First-principles data

Calculations on O vacancy in Bi6HfO8(PO4)2 [C2] (site 2b at 0 0.76 0.5, in the growth that favours it most) with r²SCAN with HSE06 band edges (remark: further charges may be stable) yield a formation energy with the Fermi level at midgap of 0.35 eV.
With r²SCAN+rVV10 with HSE06 band edges, we obtain for a Li_{Mg} center in tetragonal Cu2MgSnTe4 [I-4] a charge-state transition level (0/-1) referenced to the VBM of 0.05 eV and a charge-state transition level (0/-1) under the CBM of 0.66 eV.